Calculated properties

- Ba2Rh2Sn (Immm): r2SCAN, intrinsic part, bands filled at 300 K spin Hall conductivity in r2SCAN 236 ħ/e S/cm, spin Hall conductivity in r2SCAN with the spin along its own flow 50 ħ/e S/cm
- Ge1 Nb1 Te6 (Pm, No. 6): r2SCAN, intrinsic part, bands filled at 300 K spin Hall conductivity in r2SCAN 184 ħ/e S/cm, spin Hall conductivity in r2SCAN with the spin along its own flow 265 ħ/e S/cm